First-principles data

At the DFT-r2SCAN level, RbCr3O8 [C2/m] shows a calculated smallest valence-to-conduction band separation at the same k-point of 1.61 eV.
At the r²SCAN+rVV10 level, monoclinic Se5Ta2 [P21/m] (no spin) shows an E_f of -0.82 eV per atom.
At the r²SCAN, Reuss's bound at 300 K level, tetragonal TcW4 [I4/m] shows a r2SCAN Reuss-averaged bulk modulus at 300 K of 312.8 GPa.
At the r²SCAN+rVV10 level, Cs10Nb2Pb5Sn4S8 [Cm] shows a calculated density of 4.42 g/cm³ and a cohesive energy of 3.49 eV per atom.
According to DFT-HSE06, rhombohedral AlCuLa2O6 [R32] has a calculated Eg of 2.37 eV.
According to r²SCAN+rVV10, tetragonal F8TeTi [I-42m] has a cell volume per atom of 15.0 Å3/atom.
According to DFT-r2SCAN, orthorhombic Al2Si [Pmma] has a cell volume per atom of 17.4 Å3/atom.
According to DFT-r2SCAN, hexagonal LiPSr [P-6m2] has a calculated density of 3.09 g/cm³, a formation energy with respect to competing phases of 89 meV/atom and a cohesive energy of 3.32 eV per atom.
At the DFT-r2SCAN level, monoclinic Cu3LaO6 [C2/m] shows a calculated density of 5.81 g/cm³, a formation energy with respect to competing phases of 66 meV/atom and a cohesive energy of 4.65 eV per atom.
According to DFT-r2SCAN, V3AlN [Cmcm] has a calculated density of 5.38 g/cm³, a formation energy with respect to competing phases of 60 meV/atom, a cohesive energy of 5.21 eV per atom and a density of states at the Fermi level of 0.60 per eV per atom.
According to r²SCAN+U, cubic Cu3Fe2O12W2 [Pn-3] has a calculated smallest valence-to-conduction band separation at the same k-point of 1.83 eV.
At the r²SCAN+rVV10 level, monoclinic AsCu3Te4 [Cm] shows a net spin moment of 0.00 μB per atom.
According to DFT-r2SCAN, tetragonal BeO8PdW2 [P42/m] has a calculated density of 3.93 g/cm³, a formation energy with respect to competing phases of 109 meV/atom and a cohesive energy of 5.91 eV per atom.
According to DFT-r2SCAN, orthorhombic Al3CuO5 [Pmn21] has a calculated smallest valence-to-conduction band separation at the same k-point of 2.37 eV.
According to DFT-r2SCAN, Nb2MoO6 [P42/mnm] has a largest site-resolved magnetic moment of 1.05 Bohr magnetons, a magnetisation μ0M of 0.00 T and a min(E_non-FM) − EFM of -67 meV per magnetic atom.
According to DFT-r2SCAN, orthorhombic H3NiTi [Cmcm] has a shear modulus of 71 GPa and an elastic modulus of 187 GPa.